Calculated properties

At the HSE level, PdNb3S6 (space group #182) shows a maximum absolute local magnetic moment on Pd (atomic-sphere integration) of 0.64 μ_B.

According to HSE, La2CuPtO6 (space group #14) has a maximum absolute local magnetic moment on Cu (atomic-sphere integration) of 0.75 μ_B.

According to HSE, ZnFeF5·2H2O (space group #74) has a maximum absolute local magnetic moment on Fe (atomic-sphere integration) of 4.12 μ_B. In experiments on ZnFeF5(H2O)2 (phase not stated), the ordered moment is 3.78 μB (for Fe, 1.5 K, Fe3+, neutron powder diffraction).

At the HSE level, Rb2MoCl2F4 (space group #12) shows a maximum absolute local magnetic moment on Mo (atomic-sphere integration) of 1.06 μ_B.